Computed values

Calculations on ordered Ba0.25Sr0.75S in P4/mmm with r²SCAN+rVV10 yield a Pugh ratio (K/G) of 1.59, a speed of sound (longitudinal) of 4.99 km/s, a sound velocity v_T (shear mode) of 2.92 km/s, an average elastic wave velocity v_m of 3.24 km/s, a Debye temperature (Θ_D) of 315 K and a minimum phonon thermal conductivity of 0.64 W/mK.
Calculations on Sc6CuAl5 in Cmmm with r²SCAN yield an unscreened Drude ħω_p of 3.14 eV, a lowest principal unscreened plasma frequency of 3.01 eV, a ħω of the lowest plasmon of 14.28 eV, a localized surface plasmon resonance quality factor −ε_1/ε_2 at 633 nm of 0.01, a solar energy absorption of an opaque layer of 46 % and a VLT (10 nm film) of 21 %.